Simulation summary

Task: estimate the r2SCAN result for trigonal InGaPSb [P3m1].
Answer: lattice constant a 4.242 Å and lattice parameter c 6.986 Å

Task: estimate the PBEsol result for trigonal tristrontium diarsenide [P-3m1].
Answer: lattice constant a 5.213 Å, lattice parameter c 6.730 Å, D_calc 4.327 g/cm3, average distance from each atom to its closest neighbor 3.135 Å and minimum interatomic distance 3.084 Å

Task: estimate the r2SCAN result for phosphorus incorporated on the arsenic sublattice (site 1 of 2) in orthorhombic In4NAs3 [Amm2] (1 out of 12).
Answer: lattice constant a 4.101 Å, cell parameter along the b axis 8.266 Å, lattice parameter c 11.64 Å, mean dopant-site bond length (CN = 4) 2.558 Å and volume change per atom -0.667 %

Q: What does HSE06 give for orthorhombic Cd2ZnSeTe2 [Cmc2_1]?
A: The lattice constant a is 13.39 Å, the cell parameter along the b axis is 7.660 Å, the lattice parameter c is 7.216 Å, the D_calc is 5.604 g/cm3, the average distance from each atom to its closest neighbor is 2.608 Å and the minimum interatomic distance is 2.484 Å.

Q: What does r2SCAN+D3(BJ) give for zinc incorporated on the gallium sublattice (site 2 of 4) in trigonal Ga4Te3S [P-3m1] (1 out of 24)?
A: The lattice constant a is 3.971 Å, the lattice parameter c is 32.70 Å, the mean dopant-site bond length (CN = 4) is 2.546 Å and the volume change per atom is -0.780 %.

Q: What does r2SCAN give for tin incorporated on the hafnium sublattice (site 1 of 2) in rhombohedral Hf2CSe [R3m] (1 out of 14)?
A: The lattice constant a is 3.427 Å, the lattice parameter c is 19.08 Å, the mean dopant-site bond length (CN = 3) is 2.453 Å and the volume change per atom is 2.272 %.

Q: What does r2SCAN give for manganese incorporated on the titanium sublattice (site 1 of 6) in Magnéli phase Ti5O9 (1 out of 10)?
A: The lattice constant a is 5.582 Å, the cell parameter along the b axis is 7.123 Å, the lattice parameter c is 8.465 Å, the mean dopant-site bond length (CN = 6) is 2.112 Å and the volume change per atom is 0.174 %.

Task: estimate the r2SCAN result for Pd substituting for Pt (site 1 of 4) in Ca2Pt7ZnP3 [I-4m2] (1 in 14).
Answer: lattice constant a 4.022 Å, lattice parameter c 26.76 Å, mean dopant-site bond length (CN = 12) 2.822 Å and volume change per atom -0.047 %

Task: estimate the r2SCAN result for indium incorporated on the aluminum sublattice in rhombohedral YPt4Ga2Al [R-3m] (1 out of 4).
Answer: lattice constant a 4.280 Å, lattice parameter c 25.96 Å, mean dopant-site bond length (CN = 8) 2.682 Å and volume change per atom 1.647 %

Task: estimate the r2SCAN result for tetragonal VCr8 [I4/mmm].
Answer: lattice constant a 8.531 Å, lattice parameter c 2.844 Å, D_calc 7.491 g/cm3, average distance from each atom to its closest neighbor 2.441 Å and average bond length from Cr to its 8 closest atoms 2.460 Å

Task: estimate the HSE06 result for nickel incorporated on the titanium sublattice in ramsdellite titanium(IV) oxide [Pnma] (1 out of 8).
Answer: lattice constant a 9.371 Å, cell parameter along the b axis 2.939 Å, lattice parameter c 4.845 Å, mean dopant-site bond length (CN = 6) 1.880 Å and volume change per atom -2.064 %

Q: What does PBEsol give for cobalt incorporated on the manganese sublattice in tetragonal MnPd3Al4 [P4/mmm] (1 out of 4)?
A: The lattice constant a is 2.962 Å, the lattice parameter c is 12.32 Å, the mean dopant-site bond length (CN = 8) is 2.479 Å and the volume change per atom is -0.542 %.

Task: estimate the r2SCAN result for monoclinic ZrSn2PtS8 [C2/m].
Answer: lattice constant a 12.51 Å, cell parameter along the b axis 7.396 Å and lattice parameter c 7.137 Å

Task: estimate the r2SCAN result for germanium incorporated on the arsenic sublattice (site 2 of 3) in monoclinic Ga2AlAs3 [C2] (1 out of 24).
Answer: lattice constant a 12.69 Å, cell parameter along the b axis 5.681 Å, lattice parameter c 8.005 Å, mean dopant-site bond length (CN = 4) 2.423 Å and volume change per atom 0.119 %

Task: estimate the r2SCAN result for hexagonal argentous fluoride [P6_3/mmc].
Answer: lattice constant a 3.154 Å and lattice parameter c 6.577 Å

Task: estimate the r2SCAN result for mercury incorporated on the indium sublattice in rhombohedral Y4Zn3In [R-3m] (1 out of 4).
Answer: lattice constant a 5.106 Å, lattice parameter c 25.09 Å, mean dopant-site bond length (CN = 14) 3.365 Å and volume change per atom -0.294 %

Task: estimate the r2SCAN result for germanium incorporated on the antimony sublattice (9-fold site) in hexagonal BaPd6Sb4 [P-6m2] (1 out of 12).
Answer: lattice constant a 7.684 Å, lattice parameter c 4.320 Å, mean dopant-site bond length (CN = 9) 2.620 Å and volume change per atom -1.292 %

Task: estimate the r2SCAN result for tetragonal YPd6Sb [P4/mmm].
Answer: lattice constant a 5.712 Å, lattice parameter c 4.095 Å, D_calc 10.55 g/cm3, average distance from each atom to its closest neighbor 2.840 Å and average bond length from Sb to its 12 closest atoms 2.859 Å

Q: What does r2SCAN give for Co substituting for Al in AlN [F-43m] (6.25% Co)?
A: The lattice constant a is 4.376 Å, the mean dopant-site bond length (CN = 4) is 1.944 Å and the volume change per atom is 0.442 %.

Q: What does r2SCAN give for W substituting for Nb in ZrTaNb2 [P4/mmm] (5% W)?
A: The lattice constant a is 3.335 Å, the lattice parameter c is 6.891 Å, the mean dopant-site bond length (CN = 14) is 3.092 Å and the volume change per atom is -0.408 %.

In the lab, ZrO2 (P42/nmc) shows a = 5.11 Å (tetragonal, face-centred fluorite-type cell).
Q: What does r2SCAN give for t-zirconium(IV) oxide?
A: The lattice constant a is 3.601 Å and the lattice parameter c is 5.228 Å.

Task: estimate the r2SCAN result for sulfur incorporated on the phosphorus sublattice (next to 4 Al) in monoclinic In2Al3P2As3 [Cm] (1 out of 6).
Answer: lattice constant a 7.077 Å, cell parameter along the b axis 4.076 Å, lattice parameter c 16.78 Å, mean dopant-site bond length (CN = 4) 2.501 Å and volume change per atom -0.008 %

Q: What does r2SCAN give for gold incorporated on the copper sublattice (next to 3 Cu and 9 Pt) in trigonal Pt2Cu [P3m1] (1 out of 12)?
A: The lattice constant a is 5.468 Å, the lattice parameter c is 6.659 Å, the mean dopant-site bond length (CN = 12) is 2.787 Å and the volume change per atom is 1.016 %.

When MnCO3 (rhombohedral, R-3c) is measured, the density is 3.7 g/cm³ (single crystal).
Q: What does HSE06 give for monoclinic manganous carbonate [P2/c] (remark: not the ground state)?
A: The lattice constant a is 3.823 Å, the cell parameter along the b axis is 4.800 Å, the lattice parameter c is 6.138 Å, the D_calc is 3.539 g/cm3, the average distance from each atom to its closest neighbor is 1.456 Å and the β (conventional cell) is 106.7 degrees.

Task: estimate the r2SCAN result for orthorhombic Ti3FeN [Cmcm].
Answer: lattice constant a 2.988 Å, cell parameter along the b axis 10.39 Å and lattice parameter c 8.077 Å

Q: What does HSE06 give for trigonal Ca2SnTe3 [P-3m1]?
A: The lattice constant a is 4.513 Å, the lattice parameter c is 11.12 Å, the D_calc is 4.926 g/cm3, the average distance from each atom to its closest neighbor is 3.195 Å and the minimum interatomic distance is 3.189 Å.

Task: estimate the r2SCAN result for trigonal TlCdCrCl6 [P312].
Answer: lattice constant a 6.527 Å and lattice parameter c 6.998 Å

Q: What does PBEsol give for Y2NiSi2 [C2/m]?
A: The lattice constant a is 10.15 Å, the cell parameter along the b axis is 4.136 Å, the lattice parameter c is 9.949 Å, the D_calc is 5.285 g/cm3, the average distance from each atom to its closest neighbor is 2.581 Å and the β (conventional cell) is 118.3 degrees.

Q: What does r2SCAN give for monoclinic Cu2CoSiO5 [C2/m]?
A: The lattice constant a is 9.454 Å, the cell parameter along the b axis is 6.215 Å and the lattice parameter c is 7.912 Å.

Q: What does r2SCAN give for orthorhombic HgZnTe2 [C222]?
A: The lattice constant a is 6.359 Å, the cell parameter along the b axis is 18.90 Å and the lattice parameter c is 6.343 Å.

Q: What does r2SCAN give for strontium incorporated on the potassium sublattice (10-fold site) in tetragonal K5PdO2Br [P4/mmm] (1 out of 20)?
A: The lattice constant a is 5.276 Å, the lattice parameter c is 9.094 Å, the mean dopant-site bond length (CN = 2) is 2.329 Å and the volume change per atom is 0.511 %.

Task: estimate the r2SCAN result for Si substituting for Sn in CaLa2CSn [P2/m] (1 in 6).
Answer: lattice constant a 5.028 Å, cell parameter along the b axis 5.193 Å, lattice parameter c 5.201 Å, mean dopant-site bond length (CN = 12) 3.619 Å and volume change per atom -0.903 %